Computed values

Ta at the Σ3 symmetric tilt boundary with (112) boundary plane and [1-10] tilt axis in fcc Cu (one solute atom per 0.63 nm²) was studied in r2SCAN (remark: only its sign was checked against measurements), where its Rice-Wang change in the work of separation per solute atom (negative if embrittling) (solute at its most stable site on either fracture surface) equals 0.16 eV and its change in the work of separation per area (solute at its most stable site on either fracture surface) equals 0.04 J/m². N at the Σ7 (321)[-111] symmetric tilt grain boundary in fcc Ir (one solute atom per 0.83 nm²) was studied in r2SCAN (remark: only its sign was checked against measurements), where its Rice-Wang change in the work of separation per solute atom (negative if embrittling) (solute at its most stable site on either fracture surface) equals -2.15 eV and its change in the work of separation per area (solute at its most stable site on either fracture surface) equals -0.42 J/m². Al-for-Co substitution at the Σ5 (310)[001] STGB of fluorite CoSi2 (one solute atom per 0.89 nm²) was studied in RPBE (remark: not checked against measurements; the host has moments that may be an artifact; the fracture surfaces are metastable), where its Rice-Wang change in the work of separation per solute atom (negative if embrittling) (solute at its most stable site on either fracture surface) equals -0.62 eV. Within r2SCAN, the bcc Mo Σ13 (510)[001] symmetric tilt grain boundary containing Cl (one solute atom per 0.76 nm²) (remark: only its sign was checked against measurements) is found to have a Rice-Wang change in the work of separation per solute atom (negative if embrittling) (solute left where the cleavage finds it) of -3.44 eV and a change in the work of separation per area (solute left where the cleavage finds it) of -0.73 J/m². Within RPBE, C at the (20-21)[1-210] symmetric tilt grain boundary in hcp Ru (one solute atom per 0.72 nm²) (remark: only its sign in r2SCAN was checked against measurements) is found to have a Rice-Wang change in the work of separation per solute atom (negative if embrittling) (solute at its most stable site on either fracture surface) of -0.79 eV. Co-for-Al substitution at the (101)[010] symmetric tilt grain boundary in the θ phase CuAl2 (one solute atom per 0.92 nm²) was studied in RPBE (remark: not checked against measurements; a lower structure of the clean boundary exists), where its Rice-Wang change in the work of separation per solute atom (negative if embrittling) (solute left where the cleavage finds it) equals 0.71 eV. interstitial B at the Σ11 (113)[1-10] symmetric tilt grain boundary in L12 Al3Sc (one solute atom per 1.11 nm²) was studied in RPBE (remark: not checked against measurements), where its Rice-Wang change in the work of separation per solute atom (negative if embrittling) (solute left where the cleavage finds it) equals 0.29 eV. Within RPBE, Zr_Al at the Σ5 (210)[001] STGB of CsCl-type NiAl (one solute atom per 0.73 nm²) (remark: not checked against measurements) is found to have a Rice-Wang change in the work of separation per solute atom (negative if embrittling) (solute at its most stable site on either fracture surface) of 0.45 eV.